r²SCAN run on C2NbTi in R-3m, no. 166, applied [1-100]–[11-20] shear of +3.6% finished: electronic density of states near the Fermi level (within about 0.2 eV) = 0.303 states/eV per atom, average Fermi velocity = 6.431 10⁵ m/s, E(ε) − E(0) = 9.442 meV per atom, shear stress = 7.767 GPa
r²SCAN run on CrN2Zr in P-3m1, no. 164, at the lattice parameters of ZrMoN2 finished: electronic density of states near the Fermi level (within about 0.2 eV) = 0.309 states/eV per atom, spin polarization near E_F = 26.25 %, maximum spin magnetic moment on a single atom = 2.385 μ_B
rev-vdW-DF2 run on C4GeSi3Sn2 in P3m1, no. 156, under biaxial strain of -1.5% in the (0001) plane finished: electronic density of states near the Fermi level (within about 0.2 eV) = 0.149 states/eV per atom, E(ε) − E(0) = 7.589 meV per atom, average in-plane stress (tensile positive) = -5.596 GPa
r²SCAN run on CoFe2 in Fmmm, no. 69 finished: electronic density of states near the Fermi level (within about 0.2 eV) = 0.429 states/eV per atom, average Fermi velocity = 5.336 10⁵ m/s, spin polarization near E_F = -40.82 %, maximum spin magnetic moment on a single atom = 2.680 μ_B
r2SCAN+rVV10 run on C4GePb5 in R3m, no. 160 finished: electronic density of states near the Fermi level (within about 0.2 eV) = 0.183 states/eV per atom
WC run on Fe3Pt2 in P4/mmm, no. 123 finished: electronic density of states near the Fermi level (within about 0.2 eV) = 0.734 states/eV per atom, spin polarization near E_F = -36.53 %, maximum spin magnetic moment on a single atom = 2.988 μ_B
RPBE run on InAlBi2 in Amm2 finished: electronic density of states near the Fermi level (within about 0.2 eV) = 0.397 states/eV per atom, average Fermi velocity = 8.915 10⁵ m/s, G_VRH = 19.73 GPa, modulus of elasticity (Hill average) = 50.11 GPa, Poisson's ratio from the Hill-averaged bulk and shear moduli = 0.270, aggregate compressional wave velocity V_P = 2.840 km s⁻¹
LDA (VWN) run on Hf2VY in Pmm2, no. 25 finished: electronic density of states near the Fermi level (within about 0.2 eV) = 1.195 states/eV per atom, average Fermi velocity = 2.116 10⁵ m/s, spin polarization near E_F = 18.18 %, maximum spin magnetic moment on a single atom = 1.252 μ_B
GGA-PBEsol run on rutile O2V finished: electronic density of states near the Fermi level (within about 0.2 eV) = 0.506 states/eV per atom, spin polarization near E_F = 82.17 %
GGA-PBE run on MoReS4, 2D form, in-plane strain: -0.8%, biaxial finished: electronic density of states near the Fermi level (within about 0.2 eV) = 0.521 states/eV per atom, E(ε) − E(0) = 1.090 meV per atom, mean in-plane 2D stress (positive = tensile) = -0.868 N/m
DFT-LDA run on A15 Nb3Ge in Pm-3n, +2% biaxial strain in the (110) plane finished: electronic density of states near the Fermi level (within about 0.2 eV) = 1.198 states/eV per atom, E(ε) − E(0) = 9.042 meV per atom, average in-plane stress (tensile positive) = 4.946 GPa
LDA (VWN) run on HfZr2N3 in P-3m1 finished: electronic density of states near the Fermi level (within about 0.2 eV) = 0.297 states/eV per atom
GGA-PBE run on AsGa2N in P3m1, no. 156, +1% (10-10) biaxial strain, out-of-plane dimension fixed finished: electronic density of states near the Fermi level (within about 0.2 eV) = 0.150 states/eV per atom, average Fermi velocity = 3.862 10⁵ m/s, E(ε) − E(0) = 2.161 meV per atom, average in-plane stress (tensile positive) = 1.980 GPa
PW91 run on Cd3BiNAs2 in P-6m2, at 6 GPa finished: electronic density of states near the Fermi level (within about 0.2 eV) = 0.209 states/eV per atom
GGA-PBEsol run on Ti4MoCAs4 in P3m1 finished: electronic density of states near the Fermi level (within about 0.2 eV) = 0.940 states/eV per atom, spin polarization near E_F = -2.95 %, maximum spin magnetic moment on a single atom = 0.330 μ_B
optB88-vdW run on NiSi in Pmmn, no. 59 finished: electronic density of states near the Fermi level (within about 0.2 eV) = 0.303 states/eV per atom, average Fermi velocity = 5.750 10⁵ m/s, G_VRH = 54.03 GPa, modulus of elasticity (Hill average) = 144.5 GPa, Poisson's ratio from the Hill-averaged bulk and shear moduli = 0.338, aggregate compressional wave velocity V_P = 6.049 km s⁻¹ [experimental value: NiSi (Pnma): Young's modulus 132 GPa (average for polycrystalline thin film)]
PW91 run on O4TiV, 2D form, +1.5% in-plane uniaxial strain perpendicular to the shortest lattice vector finished: electronic density of states near the Fermi level (within about 0.2 eV) = 0.510 states/eV per atom, spin polarization near E_F = 99.92 %, maximum spin magnetic moment on a single atom = 0.859 μ_B
GGA-PBEsol run on β-PtTi finished: electronic density of states near the Fermi level (within about 0.2 eV) = 1.405 states/eV per atom, average Fermi velocity = 3.952 10⁵ m/s
PBE+U run on FeMnOS in R3m, no. 160 finished: electronic density of states near the Fermi level (within about 0.2 eV) = 0.447 states/eV per atom, average Fermi velocity = 2.497 10⁵ m/s, spin polarization near E_F = -37.79 %, maximum spin magnetic moment on a single atom = 4.375 μ_B
GGA-PBE run on Cs2AgGaCl6 in P4/mmm, at 2 GPa finished: electronic density of states near the Fermi level (within about 0.2 eV) = 0.106 states/eV per atom
GGA-PBEsol run on BiTi3 in P6_3/mmc, no. 194 finished: electronic density of states near the Fermi level (within about 0.2 eV) = 1.528 states/eV per atom
r2SCAN+rVV10 run on CdSiTe2 in P-6m2, no. 187 (remark: doubtful) finished: electronic density of states near the Fermi level (within about 0.2 eV) = 0.082 states/eV per atom
DFT-LDA run on As2Co2Sr in I4/mmm, no. 139 finished: electronic density of states near the Fermi level (within about 0.2 eV) = 0.872 states/eV per atom, spin polarization near E_F = 18.56 %, maximum spin magnetic moment on a single atom = 0.301 μ_B
GGA-PBE run on Ti3Cu3Ga2B in Amm2 finished: electronic density of states near the Fermi level (within about 0.2 eV) = 0.694 states/eV per atom
GGA-PBEsol run on Ga4Pd4SrZr in P4mm, no. 99 finished: electronic density of states near the Fermi level (within about 0.2 eV) = 0.588 states/eV per atom
GGA-PBE run on BaClGe2Hf in Cc, no. 9, under uniaxial strain of +2.4% in the [100] direction finished: electronic density of states near the Fermi level (within about 0.2 eV) = 0.349 states/eV per atom, E(ε) − E(0) = 2.058 meV per atom, axial stress under uniaxial loading (tensile positive) = 1.048 GPa
GGA-PBEsol run on BaBi2Ir2 in I4/mmm, no. 139 finished: electronic density of states near the Fermi level (within about 0.2 eV) = 0.584 states/eV per atom, orientationally averaged unscreened plasma frequency = 3.705 eV, ω_p (basal plane) = 3.477 eV, intraband plasma energy for polarisation parallel to the c axis = 4.122 eV, product of resistivity and electron mean free path, averaged over directions = 17.56 10⁻¹⁶ Ω m², basal-plane resistivity scaling figure of merit (ρ_0λ) = 19.84 10⁻¹⁶ Ω m²
r2SCAN+D4 run on β-AgMgSb finished: electronic density of states near the Fermi level (within about 0.2 eV) = 0.289 states/eV per atom
r²SCAN run on Bi2IS4Sc in P4/mmm, no. 123 finished: electronic density of states near the Fermi level (within about 0.2 eV) = 0.099 states/eV per atom
GGA-PBE run on HfSTe, sheet, on the lattice of MoSTe finished: electronic density of states near the Fermi level (within about 0.2 eV) = 1.081 states/eV per atom
GGA-PBEsol run on C4Nb3Ta in C2/m, no. 12, at 3 GPa finished: electronic density of states near the Fermi level (within about 0.2 eV) = 0.351 states/eV per atom
r²SCAN run on Ag2Au in P63/mmc, at 6 GPa finished: electronic density of states near the Fermi level (within about 0.2 eV) = 0.241 states/eV per atom